{"compound": "Rb₂NpI₂Br₄", "space_group": "#139", "method": "r2SCAN+U", "nearest neighbours (Np–Br) [Å]": 2.75, "nearest neighbours (Np–I) [Å]": 3.02, "nearest neighbours (Rb–I) [Å]": 3.94}
{"compound": "Sr4As2N", "space_group": "I4/mmm", "method": "r2SCAN+rVV10", "nearest neighbours (Sr–N) [Å]": 2.45, "nearest neighbours (Sr–As) [Å]": 3.13}
{"compound": "YAu₅", "space_group": "#8", "method": "r2SCAN", "nearest neighbours (Au–Au) [Å]": 2.73, "nearest neighbours (Y–Au) [Å]": 3.04}
{"compound": "Pd₃Pt₂Au₄", "space_group": "#12", "method": "r2SCAN", "nearest neighbours (Pd–Au) [Å]": 2.78, "nearest neighbours (Pd–Pt) [Å]": 2.79, "nearest neighbours (Pt–Au) [Å]": 2.83}
{"compound": "AgTiVO₅", "space_group": "#15", "method": "r2SCAN", "nearest neighbours (V–O) [Å]": 1.71, "nearest neighbours (Ti–O) [Å]": 1.88, "nearest neighbours (Ag–O) [Å]": 2.33}
{"compound": "C₄H₁₂F₁₀N₂Th₂", "space_group": "#14", "method": "r2SCAN+rVV10", "nearest neighbours (N–H) [Å]": 1.04, "nearest neighbours (H–C) [Å]": 1.08, "nearest neighbours (H–F) [Å]": 1.65, "nearest neighbours (Th–F) [Å]": 2.27}
{"compound": "ScMgCu₄", "space_group": "#216", "method": "r2SCAN", "nearest neighbours (Cu–Cu) [Å]": 2.47, "nearest neighbours (Mg–Cu) [Å]": 2.90, "nearest neighbours (Sc–Cu) [Å]": 2.90}
{"compound": "Ba4AlNbO8", "space_group": "Cmmm", "method": "r2SCAN", "nearest neighbours (Al–O) [Å]": 1.93, "nearest neighbours (Nb–O) [Å]": 2.00, "nearest neighbours (Ba–O) [Å]": 2.73}